Q: What does DFT-HSE06 give for neutral oxygen in an interstitial position (Oᵢ) in monoclinic Hf₇ZrN₆ (space group #6) (simulation box of 28 atoms)?
A: The N(E) within ~0.4 eV of EF is 0.251 states/eV per atom.